- calcium silver cobalt arsenide (CaAgCoAs2) (space group I-4m2, #119), -2.25% biaxial strain in the (110) plane: PBEsol (remark: not the ground state) cell parameter a 4.163 Å, lattice parameter c 10.34 Å, ρ 6.620 g cm⁻³, mean nearest-neighbor separation 2.601 Å, shortest As–X distance (X in the first shell) 2.470 Å, maximum first-shell bond length around arsenic 2.512 Å
- PbCu2GeSe4 (space group I-4, #82): PBEsol cell parameter a 5.782 Å, lattice parameter c 11.87 Å, ρ 6.050 g cm⁻³, mean nearest-neighbor separation 2.475 Å
- HfTi3O8 (space group Cm), +2% biaxial strain in the (100) plane: PBEsol cell parameter a 12.46 Å, unit-cell edge length b 3.909 Å, lattice parameter c 8.897 Å, ρ 4.925 g cm⁻³, mean nearest-neighbor separation 1.869 Å, shortest Ti–X distance (X in the first shell) 1.742 Å
- tungsten rhenium selenide (W3ReSe8) (space group P-6m2, #187), at 4.5 GPa: PBE+D3(BJ) cell parameter a 3.219 Å, lattice parameter c 24.60 Å, ρ 10.30 g cm⁻³, mean nearest-neighbor separation 2.517 Å, shortest Se–X distance (X in the first shell) 2.516 Å, maximum first-shell bond length around selenium 2.518 Å
- antifluorite magnesium germanide (space group Fm-3m, #225), at 2 GPa: r2SCAN cell parameter a 6.283 Å, ρ 3.246 g cm⁻³, mean nearest-neighbor separation 2.721 Å, shortest Mg–X distance (X in the first shell) 2.721 Å, maximum first-shell bond length around magnesium 2.721 Å, relative volume variation -3.342 %; vs expt.: Mg2Ge (Fm-3m) at ambient pressure: a = 6.38 Å (300 K); Mg2Ge (antifluorite, Fm-3m) at ambient pressure: density = 3.08 g/cm³
- intermetallic Ho2CoGa10 (space group I4/mmm, #139): PBE cell parameter a 4.217 Å, lattice parameter c 27.53 Å
- B2NP (space group R3m, #160): PBEsol cell parameter a 2.893 Å, lattice parameter c 14.41 Å, ρ 3.175 g cm⁻³, mean nearest-neighbor separation 1.684 Å, shortest B–X distance (X in the first shell) 1.575 Å, maximum first-shell bond length around boron 1.960 Å
- HfZrO4 (HZO) (space group Pc, #7): r2SCAN cell parameter a 5.043 Å, unit-cell edge length b 5.253 Å, lattice parameter c 5.068 Å, ρ 8.254 g cm⁻³, mean nearest-neighbor separation 2.061 Å, cell angle beta (conventional cell) 90.43 deg
- zirconium titanium palladium silicide (Zr2TiPdSi4) (space group Pm, #6): r2SCAN cell parameter a 5.298 Å, unit-cell edge length b 3.734 Å, lattice parameter c 6.596 Å, ρ 5.745 g cm⁻³, mean nearest-neighbor separation 2.570 Å, cell angle beta (conventional cell) 95.86 deg
- Si5Ge4Sn (space group R3m, #160), -0.8% biaxial strain in the (0001) plane: PBE cell parameter a 3.986 Å, lattice parameter c 49.65 Å, ρ 4.008 g cm⁻³, mean nearest-neighbor separation 2.425 Å, shortest Si–X distance (X in the first shell) 2.367 Å, maximum first-shell bond length around silicon 2.434 Å
- Sn2VTaS6TeSe (space group P3m1, #156), +1.6% biaxial strain in the (0001) plane: rVV10 cell parameter a 3.685 Å, lattice parameter c 24.10 Å, ρ 5.087 g cm⁻³, mean nearest-neighbor separation 2.583 Å, shortest S–X distance (X in the first shell) 2.383 Å, maximum first-shell bond length around sulfur 2.613 Å
- Y2SiWO8 (space group I-4, #82), +1% uniaxial strain along [001]: PBEsol cell parameter a 5.017 Å, lattice parameter c 10.99 Å, ρ 6.212 g cm⁻³, mean nearest-neighbor separation 1.831 Å, shortest Y–X distance (X in the first shell) 2.266 Å, maximum first-shell bond length around yttrium 2.433 Å
- NaBiTe2 (space group P4/mmm): PBE cell parameter a 4.549 Å, lattice parameter c 6.236 Å, ρ 6.269 g cm⁻³, mean nearest-neighbor separation 3.118 Å
- zirconium titanium sulfide (ZrTiS6), atomically thin sheet: PBEsol cell parameter a 3.487 Å, unit-cell edge length b 4.988 Å, mean nearest-neighbor separation 2.296 Å, thickness t measured between outermost atomic centres 5.762 Å, shortest Zr–X distance (X in the first shell) 2.565 Å, maximum first-shell bond length around zirconium 2.671 Å
- Re2YSiC (space group Cmcm, #63), -1% biaxial strain in the (001) plane: PBE cell parameter a 3.913 Å, unit-cell edge length b 10.82 Å, lattice parameter c 7.348 Å, ρ 10.71 g cm⁻³, mean nearest-neighbor separation 2.206 Å, shortest Si–X distance (X in the first shell) 2.481 Å
- TiZrGe2Si2 (space group F222, #22): PBE cell parameter a 5.070 Å, unit-cell edge length b 8.686 Å, lattice parameter c 8.939 Å, ρ 5.746 g cm⁻³, mean nearest-neighbor separation 2.658 Å, shortest Si–X distance (X in the first shell) 2.647 Å